DFT (PBEsol) predicts that Ba7Y3C2 (space group Cmmm) has a lowest optical-branch frequency at the BZ center (negative for an imaginary mode) of -54.38 cm^-1.
PET-OMat-S (machine-learned potential) predicts that intermetallic Cd4MgIn3 (space group R-3m) has a lowest optical-branch frequency at the BZ center (negative for an imaginary mode) of 11.71 cm^-1.
DFT (PBEsol) gives CuSiBiS (space group R3m) a lowest optical-branch frequency at the BZ center (negative for an imaginary mode) of 44.97 cm^-1, an optical absorption threshold at 10 per micron of 1.369 eV, a R at 589 nm of 42.03 %, a refractive index at a wavelength of 589 nm of 4.140, an optical extinction coefficient at a wavelength of 589 nm of 1.466 and a refractive index at a wavelength of 193 nm of 1.516.
rVV10 predicts that C10H2F4O2Se (space group P-1) has a lowest optical-branch frequency at the BZ center (negative for an imaginary mode) of 45.04 cm^-1.